{"formula": "TiIrCuSn", "sg": "F-43m", "xc": "DFT-r2SCAN", "formation enthalpy [eV per atom]": -0.44}
{"formula": "(NH4)2SO3·H2O", "sg": "P21/c", "xc": "r²SCAN+rVV10", "electron effective mass [mₑ]": 1.20}
{"formula": "Sr2SnSe3", "sg": "Immm", "xc": "r²SCAN+rVV10", "electron effective mass for density of states calculations [mₑ]": 0.99, "effective density of states in the conduction band at 300 K [per cm³]": 2.5e+19, "spacing of the two lowest CBs [eV]": 1.24, "mh [mₑ]": 0.38, "hole density-of-states effective mass [mₑ]": 3.0, "effective density of states at the valence band edge at 300 K [per cm³]": 1.3e+20}
{"formula": "Th2U2N7", "sg": "Fd-3m", "xc": "DFT-r2SCAN", "imaginary part of the interband dielectric function at 3 eV": 7.9, "imaginary part of the interband dielectric function at 5 eV": 8.3}
{"formula": "Co2AsTe2", "sg": "P63/mmc", "xc": "r²SCAN+rVV10", "unscreened Drude plasma energy [eV]": 3.65, "lowest bare plasma energy over all polarisations [eV]": 2.30, "energy of the lowest plasmon mode [eV]": 6.88, "−Re(ε)/Im(ε) at a wavelength of 633 nm": 0.09, "total solar absorptance of an opaque surface [%]": 46, "daylight transmittance of a 10 nm film [%]": 31}
{"formula": "LaRh2Ga5", "sg": "Immm", "xc": "DFT-r2SCAN", "D(EF) [per eV per atom]": 0.39}
{"formula": "Fe5Rh6Cu", "sg": "Cmmm", "xc": "DFT-r2SCAN", "volume [Å³ per atom]": 13.3}
{"formula": "Fr2BiCuBr6", "sg": "Fm-3m", "xc": "r²SCAN+rVV10", "volume [Å³ per atom]": 33.2}
{"formula": "Ba2RhAg", "sg": "Amm2", "xc": "DFT-r2SCAN", "D(EF) [per eV per atom]": 0.18}
{"formula": "Ru2HfSi", "sg": "P4/mmm", "xc": "DFT-r2SCAN", "imaginary part of the interband dielectric function at 0.5 eV": 6.9, "imaginary part of the interband dielectric function at 0.75 eV": 31, "imaginary part of the interband dielectric function at 1 eV": 28, "imaginary part of the interband dielectric function at 1.25 eV": 21, "imaginary part of the interband dielectric function at 1.5 eV": 19, "imaginary part of the interband dielectric function at 2 eV": 16}
{"formula": "Cs3Ca2I7", "sg": "I4/mmm", "xc": "r²SCAN with spin–orbit coupling", "VB spin splitting [meV]": 0.00, "valence-band linear Rashba/Dresselhaus spin-splitting coefficient [eV Å]": 0.00, "conduction-electron spin splitting [meV]": 0.00, "spin-splitting coefficient αCB [eV Å]": 0.00}
{"formula": "Cs2Bi2US6", "sg": "C2/m", "xc": "r²SCAN+rVV10", "largest magnetic moment from the spin density integrated over an atomic sphere [μ_B]": 1.92}
{"formula": "ScPtAg2", "sg": "I4/mmm", "xc": "DFT-r2SCAN", "avg. Bader charge (Sc) [e]": 1.66, "avg. Bader charge (Pt) [e]": -1.18, "avg. Bader charge (Ag) [e]": -0.24}
{"formula": "YScP2", "sg": "R-3m", "xc": "DFT-r2SCAN", "volume [Å³ per atom]": 20.8}
{"formula": "Hf2CrB2", "sg": "P4/mbm", "xc": "DFT-r2SCAN", "magnetic moment [μB per atom]": 0.00}
{"formula": "RbBiIF3", "sg": "C2/m", "xc": "r²SCAN shifted to the HSE06 gap", "direct optical absorption onset E_onset at 1 μm⁻¹ [eV]": 4.10, "calculated optical absorption onset relative to Eg [eV]": 0.10, "direct optical absorption onset E_onset at 10 μm⁻¹ [eV]": 4.31, "coefficient of direct absorption for 589 nm light [per μm]": 0.00, "ideal solar cell efficiency for a 0.5 μm thick absorber with direct absorption only [%]": 0.0}